{"compound": "Wulff shape of α (corundum, R-3c) Ga2O3", "system": "with water at a chemical potential of -1.5 eV from a free molecule's energy at 0 K, built from the faces (0001), (01-12), (10-10), (11-20)", "method": "r2SCAN+rVV10", "remark": "not checked against measurements", "percentage of surface area on (11-20) facets [%]": 34, "percentage of surface area on (0001) facets [%]": 26, "percentage of surface area on (01-12) facets [%]": 26, "percentage of surface area on (10-10) facets [%]": 14}
{"compound": "(110)-oriented W surface carrying 50% of a monolayer of O in threefold hollows with 2×1 ordering", "system": "reaction H2S → SH* + H* (dissociative adsorption), 1.13 nm² slab cell", "method": "RPBE//r2SCAN+rVV10", "remark": "r2SCAN+rVV10 missed its lab check on barriers", "activation barrier relative to the adsorbed state [eV]": 0.31, "transition state energy with respect to the isolated reactants [eV]": 0.22, "backward reaction barrier [eV]": 1.32}
{"compound": "(10-10) surface of β-Si3N4 bearing 4.5 NH2 and 4.5 NH per nm², after 0.8 NH2 per nm² were replaced by Cl", "system": "lateral cell area of 1.32 nm²", "method": "RPBE//r2SCAN+rVV10", "ΔV_vac relative to the unmodified surface, referenced to the bulk-like potential in the slab interior [eV]": 0.32}
{"compound": "one gallium atom on an unsupported 1T-ZrS2 monolayer with two sulfur vacancies, one on each side, at the closest possible distance", "system": "adsorbed state, 46-atom supercell of the sheet", "method": "r2SCAN+rVV10", "remark": "the spin state depends on the k-mesh", "absolute HOMO level on the vacuum scale, atom side [eV]": -5.12, "absolute LUMO level on the vacuum scale, atom side [eV]": -5.01}
{"compound": "gas-phase conversion of Ta(CH3)3Cl2 to Ta(CH3)3ClI via protonolysis by HI with release of HCl", "method": "ωB97M-V//ωB97X-D3(BJ)", "Eckart tunneling coefficient of the highest-lying transition state at 100 °C": 1.1, "Eckart tunneling coefficient of the highest-lying transition state at 200 °C": 1, "Eckart tunneling coefficient of the highest-lying transition state at 300 °C": 1, "Eckart tunneling coefficient of the highest-lying transition state at 400 °C": 1}
{"compound": "hexagonal TaN", "space_group": "No. 189", "system": "In diffusion by exchange with a vacancy, Ta sublattice, paired with V_Ta, rich limits at the elemental references or the onset of spontaneous vacancy formation, other compounds not considered", "method": "optB86b-vdW on r2SCAN geometries", "remark": "the same calculation in r2SCAN missed its lab check; may not be converged with the cell's size; diffusion in real samples may be far faster", "diffusion activation energy at the equilibrium vacancy concentration under Ta-rich conditions [eV]": 7.50, "diffusion activation energy at the equilibrium vacancy concentration under N-rich conditions [eV]": 4.82}
{"compound": "amorphous In-Ga-Zn oxide (In:Ga:Zn = 3:1:2)", "system": "Zn atom (neighbours O at 1.95, 1.95 and 2.03 Å; H at 1.66 Å; nearest metal Ga at 2.90 Å; 1.66 Å from the defect) at an O vacancy holding two H (charge 0; as two H on metals; the missing O was bonded to 1 In and 2 Zn; nearest metals Zn at 2.0 Å, In at 2.0 Å, Zn at 2.3 Å, In at 3.2 Å and Ga at 3.5 Å)", "method": "LAK ΔSCF on r2SCAN geometries", "remark": "not checked against measurements; a learned potential made the glass", "Zn 2p core-level shift (CLS) from the mean Zn binding energy in the pristine film [eV]": 0.52}
{"compound": "F-terminated α-Al2O3(0001) (15.3 F/nm²)", "system": "ligand transfer F* + Al(CH3)3 → CH3* + AlF(CH3)2, which hands CH3 to a top Al atom (originally bonded to 3 O and 3 F; already with 1 CH3 in place of as many F), lateral cell area of 1.37 nm²", "method": "transition-state theory on HSE06-D3(BJ)//r2SCAN+rVV10", "remark": "r2SCAN+rVV10 missed its lab check on barriers; a surface atom is also pulled from its site; other bonds change too; the products lie above the transition state", "lg(k/s⁻¹) at 150 °C, reactant already adsorbed": -13.2, "lg(k/s⁻¹) at 250 °C, reactant already adsorbed": -8.2, "lg(k/s⁻¹) at 350 °C, reactant already adsorbed": -4.9}
{"compound": "monoclinic HfO2(-111) hydroxylated to 2.3 bridged and 2.3 terminal OH groups/nm²", "system": "F atom (bonded to C; one of 5 alike) of intact adsorbed hexafluoroacetylacetone (enol), 0.76 nm⁻² coverage", "method": "HSE06 ΔSCF on r2SCAN+rVV10 geometries", "remark": "not checked against measurements; at best metastable, as a reacted form is lower; a bond of the surface opens", "ΔE_B(F 1s) vs. F bonded to C in gas-phase Hhfac, mean of 5 alike atoms [eV]": -0.96}
{"compound": "CH3CH2OH adsorbed on PF3-precovered Ir(111) with 2.9 PF3 per nm²", "system": "simulation cell of 1.03 nm² in the surface plane", "method": "optB88-vdW//rev-vdW-DF2", "remark": "the same calculation in rev-vdW-DF2 missed its lab check on clean surfaces", "chemisorption or physisorption energy (negative if bound) [eV]": -0.93, "shift in adsorption energy vs. the clean surface (positive if weaker) [eV]": -0.11}
{"compound": "tetragonal-phase (P4mm) PbTiO3(001) with SrO-terminated SrRuO3(001) top and bottom contacts shorted together", "system": "17 cation planes, TiO2 termination, cubic perovskite SrRuO3 electrodes adopting the film's in-plane lattice, abrupt single-domain model, Nb occupying all terminal cation sites at the top interface, polarization vector pointing away from the top interface", "method": "PBEsol with a finer k-mesh on r2SCAN+rVV10 geometries", "remark": "the same calculation in HSE06 missed its lab check; sensitive to the k-mesh; carriers spilled into the film in r2SCAN+rVV10, so barriers and fields reflect a pinned band edge, not the interface; electrons in the film probably pin an interface's barrier", "electron Schottky barrier height with polarization pointing away from the interface [eV]": 0.33, "Schottky barrier for electrons Φ_Bn (P toward the contact) [eV]": -0.30, "Φ_p (P pointing away from the interface) [eV]": 1.32, "hole SBH at the interface on the head side of the polarization vector [eV]": 1.95}
{"compound": "Si(100)-(2×1)-H phase with all dimers doubly occupied as H–Si–Si–H", "system": "band of the C-C stretch of CH bonded to two C and Hf (mixed with the bend of CH bonded to two C and Hf; the 2nd highest in wavenumber of 3 such; 5 modes per cell) at the reacting site after the step Si-H* + Hf(MeCp)2Me(OMe) → Si-Hf(MeCp)2(OMe)* + CH4, lateral cell size 1.2 nm²", "method": "GGA-PBEsol", "remark": "not checked against measurements; the product may have lower forms", "out-of-plane IR intensity per cell [km/mol]": 3.9}
{"compound": "amorphous In-Ga oxide (In:Ga = 1:5)", "system": "Ga atom (bonded to 4 O; 3.86 Å from the defect) at an O vacancy with one H 3.2 Å away (charge -1; as H on metal; the missing O was bonded to 3 Ga; the metals nearest to the vacant site are Ga at 1.6 Å, In at 1.8 Å, Ga at 2.1 Å, Ga at 3.1 Å and Ga at 3.4 Å)", "method": "LAK on r2SCAN geometries", "remark": "such values missed their lab check; a learned potential made the glass; metals trap two of the electrons, and in HSE06 such forms are almost never as stable as charge +1", "⁷¹Ga quadrupole coupling constant (C_Q) [MHz]": 6.9}
{"compound": "the gas-phase protolysis HfCl4 + CH3CH(CH3)OH → Hf(CH3CH(CH3)O)Cl3 + HCl", "method": "PBE0-D3(BJ)//ωB97X-D3(BJ)", "remark": "the same calculation in ωB97M-V missed its lab check on activation energies; the saddle lies below the separated products", "enthalpy of activation at 298 K (singlet pathway, from separated reactants) [kJ mol⁻¹]": -10.8}
{"compound": "polar Pca2₁ Hf0.5Zr0.5O2 containing Ca on 6.25% of cation sites together with compensating O-site vacancies on 3.12% of O sites", "system": "on a (001) polar-phase template at -2% epitaxial strain, in its own energetically favored orientation, one Hf15Zr15Ca2O62 quasirandom configuration", "method": "r2SCAN+rVV10", "remark": "not checked against measurements", "smallest pseudocubic lattice constant [Å]": 4.944, "intermediate pseudocubic lattice parameter [Å]": 5.152, "longest pseudocubic axis [Å]": 5.285}
{"compound": "N-incorporated SiO2 on Si(001)", "system": "Si atom (bonded to 2 N at 1.73 to 1.75 Å and 2 Si at 2.34 to 2.36 Å; bonded to the added N; 1.2 Å into the Si from the interface) at a regular Si-Si bond with added NH (charge 0; 0.8 Å into the Si from the interface) in a stack", "method": "r2SCAN ΔSCF on HSE06 geometries", "remark": "atoms' shifts narrowly missed their lab check; one small model of the interface; the frozen core made Si's shifts 12% too large in test molecules", "Si 2p BE shift (zero at the mean line inside defect-free Si) [eV]": 1.13}